With r²SCAN, we obtain for Cd₂Zn₅Te₇ [R3m] a formation energy from the elements of -0.5 eV/atom.
With r2SCAN+rVV10, we obtain for CdMoF6 [R-3] (+0.8% biaxial strain in the (0001) plane) a largest on-site spin moment of 1.277 Bohr magnetons, a strain energy per atom of 0.182 meV atom⁻¹ and an average in-plane stress (tensile positive) of 0.255 GPa.
Calculations on Li₇Mn₅O₁₂ [P2/m] (-3% biaxial strain parallel to (100)) with optB86b-vdW yield a D(E) averaged from about 0.4 eV below to about 0.4 eV above E_F of 0.272 states/eV per atom, a spin polarization near E_F of -99.59 % and a largest on-site spin moment of 2.308 Bohr magnetons.
Calculations on Ga₃AlNSb₃ [R3m] with MVS yield a calculated electronic band gap of 0.0 eV.
With HSE06, we obtain for KAu2P [I-42d] (-1.5% biaxial strain in the (001) plane) (remark: doubtful) a volume per atom of 31 A^3/atom.
With HSE06, we obtain for MgCd₂Sc₆Ga₃ [C2/m] a formation energy from the elements of -0.4 eV/atom.
Calculations on MoO₃ [P6/mmm] with HISS yield a calculated electronic band gap of 0.0 eV. In experiments on MoO3 (Pnma), the band gap is 2.9 eV.
With mBEEF, we obtain for PbSiTeO₆ [P-6c2] a calculated electronic band gap of 3.1 eV.
Calculations on CaH2 [Fm-3m] with RPA@r2SCAN yield a formation energy from the elements of -0.6 eV/atom. Measurements on CaH2 (orthorhombic, Pnma) find a formation enthalpy of -188.7 kJ/mol, or -0.6519 eV/atom (298 K).
With rVV10, we obtain for C₆H₈N₂Se₂ [P2₁/c] a volume per atom of 12 A^3/atom.
With MS0, we obtain for CaAu₂SiSe₄ [I222] a formation energy from the elements of -0.7 eV/atom.
With r²SCAN, we obtain for PbN₃Cl [P2₁/m] (remark: doubtful) a hole conductivity effective mass (directional harmonic mean) of 0.845 m_0.
Calculations on C₁₀Br₈N₂ [P2₁/c] with SevenNet-0+D3(BJ) (machine-learned potential) yield a VRH shear modulus G of 4.36 GPa, a Hill Young's modulus E_H of 11.80 GPa and a Poisson's ratio (Hill) of 0.352.
With optB88-vdW, we obtain for Mn₄GaZn [Cmmm] (lattice fixed to that of Mn₄GaAl) a calculated electronic band gap of 0.0 eV.
Calculations on Zr₂Ti₃Ge₄ [P2₁/c] with LAK yield a D(E) averaged from about 0.4 eV below to about 0.4 eV above E_F of 0.569 states/eV per atom.
With PBEsol, we obtain for La₂SbTe [Cmme] a formation energy from the elements of -1.5 eV/atom.